Calculations on Cd2Be2STe3 (space group P3m1) with PBEsol yield a harmonic average of the effective mass of holes over crystal directions of 0.257 m0.

With rVV10, we obtain for Ir₄S₃OCl₄ (space group #156) a harmonic average of the effective mass of holes over crystal directions of 1.404 m0, a G_VRH of 22.21 GPa, an E_VRH of 57.18 GPa, an elastic tensor component C11 of 137.1 GPa, an elastic tensor component C12 of 37.69 GPa and an elastic tensor component C13 of 27.85 GPa.

Calculations on ordered ZnSn₀.₅Ge₀.₅N₂ (space group #7) with r2SCAN yield a harmonic average of the effective mass of holes over crystal directions of 0.429 m0, a maximum zone-centre vibrational frequency of the computational cell of 731.6 cm⁻¹ and a mixing energy relative to ZnGeN₂ and ZnSnN₂ in the Pna21 structure of 4.615 meV atom⁻¹.

Calculations on Zn₂AlNO₂ (space group #36) with MS1 yield a harmonic average of the effective mass of holes over crystal directions of 1.136 m0.

With r2SCAN, we obtain for ZnTl2Se4 (space group I-42m) a harmonic average of the effective mass of holes over crystal directions of 0.148 m0.

With r²SCAN+SOC, we obtain for BaSr3Cl4I4 (space group I4mm) (remark: doubtful) a harmonic average of the effective mass of holes over crystal directions of 0.690 m0.

With PBEsol, we obtain for MgLi₂SiSe₄ (space group #121) a harmonic average of the effective mass of holes over crystal directions of 1.208 m0, a G_VRH of 14.49 GPa, an E_VRH of 38.52 GPa, an elastic tensor component C11 of 55.15 GPa and an elastic tensor component C12 of 37.03 GPa.

Calculations on Cs4Ca2MgZnAs4 (space group I-42m) with HISS (remark: doubtful) yield a harmonic average of the effective mass of holes over crystal directions of 2.124 m0.

Calculations on C3S (space group #215) with TM (remark: doubtful) yield a harmonic average of the effective mass of holes over crystal directions of 2.498 m0.

With r2SCAN, we obtain for HgZn₅Te₆ (space group #21) a harmonic average of the effective mass of holes over crystal directions of 0.200 m0.

With r2SCAN, we obtain for AgAlGeS₄ (space group #82) a harmonic average of the effective mass of holes over crystal directions of 1.277 m0.

With r2SCAN, we obtain for ordered In₀.₅Ga₀.₅AlO₃ (space group #160) (remark: doubtful) a harmonic average of the effective mass of holes over crystal directions of 1.740 m0.

Calculations on Ca₂OTe (space group #129) with r²SCAN-L yield a harmonic average of the effective mass of holes over crystal directions of 0.797 m0.

With r2SCAN, we obtain for ordered In₀.₂₅Ga₀.₆₂₅Al₀.₁₂₅P (space group #156) a harmonic average of the effective mass of holes over crystal directions of 0.362 m0.

Calculations on CsLaSeTe (space group #160) with PBEsol yield a harmonic average of the effective mass of holes over crystal directions of 0.548 m0, a G_VRH of 16.47 GPa, an E_VRH of 41.84 GPa, an elastic tensor component C11 of 53.30 GPa and an elastic tensor component C12 of 16.87 GPa.

With PBEsol+U, we obtain for ordered Sn₀.₅Si₀.₅O₂ (space group #20) a harmonic average of the effective mass of holes over crystal directions of 3.613 m0.

With rVV10, we obtain for Pb₂BiNbO₆ (space group #146) a harmonic average of the effective mass of holes over crystal directions of 0.763 m0, a G_VRH of 18.79 GPa, an E_VRH of 52.23 GPa, an elastic tensor component C11 of 148.7 GPa and an elastic tensor component C12 of 116.4 GPa.

With r²SCAN-L, we obtain for Ba₂SeH₂ (space group #139) (remark: doubtful) a harmonic average of the effective mass of holes over crystal directions of 3.046 m0.

With BEEF-vdW, we obtain for BiInO2S (space group P4mm) (remark: doubtful) a harmonic average of the effective mass of holes over crystal directions of 0.929 m0.

Calculations on Fr₂AgBiBr₃Cl₃ (space group #42) with r2SCAN yield a harmonic average of the effective mass of holes over crystal directions of 0.401 m0 and a maximum zone-centre vibrational frequency of the computational cell of 235.7 cm⁻¹.

With PBEsol, we obtain for CaCu₂SiSe₄ (space group #121) a harmonic average of the effective mass of holes over crystal directions of 0.664 m0, a G_VRH of 9.51 GPa, an E_VRH of 27.01 GPa, an elastic tensor component C11 of 89.23 GPa and an elastic tensor component C12 of 67.94 GPa.

Calculations on Tl₂SnMg₂Te₄ (space group #12) with optB88-vdW yield a harmonic average of the effective mass of holes over crystal directions of 0.308 m0.

With LDA, we obtain for titanium orthosilicate (space group #216) (remark: doubtful) a harmonic average of the effective mass of holes over crystal directions of 1.500 m0.

Calculations on Ba₃CaSbTe₂Cl (space group #71) with PBEsol yield a harmonic average of the effective mass of holes over crystal directions of 0.311 m0, a G_VRH of 17.38 GPa, an E_VRH of 44.02 GPa, a maximum zone-centre vibrational frequency of the computational cell of 168.1 cm⁻¹, an isotropic Poisson ratio (VRH) of 0.266 and a vL (polycrystal) of 3.397 km/s.

With PBEsol, we obtain for Cs₂Y₂CaMgSe₆ (space group #38) a harmonic average of the effective mass of holes over crystal directions of 1.433 m0, a G_VRH of 12.30 GPa, an E_VRH of 30.91 GPa, an isotropic Poisson ratio (VRH) of 0.257 and a vL (polycrystal) of 2.970 km/s.

With r²SCAN+D3(BJ), we obtain for CsK3H4 (space group I4/mmm) a harmonic average of the effective mass of holes over crystal directions of 0.912 m0.

With HLE17, we obtain for AuNCO (space group Cmcm) (remark: doubtful) a harmonic average of the effective mass of holes over crystal directions of 1.197 m0.

Calculations on ordered K₀.₅Rb₀.₅LiCdO₂ (space group #8) with r2SCAN yield a harmonic average of the effective mass of holes over crystal directions of 1.070 m0, a maximum zone-centre vibrational frequency of the computational cell of 512.1 cm⁻¹ and a mixing energy relative to RbLiCdO₂ and KLiCdO₂ in the P3m1 structure of 4.507 meV atom⁻¹.

With r2SCAN, we obtain for ordered SrSn₀.₂₅Si₀.₅Ge₀.₂₅O₃ (space group #1) a harmonic average of the effective mass of holes over crystal directions of 3.297 m0, a maximum zone-centre vibrational frequency of the computational cell of 1006 cm⁻¹ and a mixing energy relative to Sr₂SiGeO₆ and Sr₂SnSiO₆ in the P21 structure of 3.105 meV atom⁻¹.

Calculations on YSc6AlN8 (space group Cmmm) with r2SCAN yield a harmonic average of the effective mass of holes over crystal directions of 0.366 m0.

Calculations on In₂CH₂ (space group #164) with LDA (remark: doubtful) yield a harmonic average of the effective mass of holes over crystal directions of 0.282 m0.

Calculations on InGa₃Al₂P₆ (space group #156) with OFR2 yield a harmonic average of the effective mass of holes over crystal directions of 0.369 m0.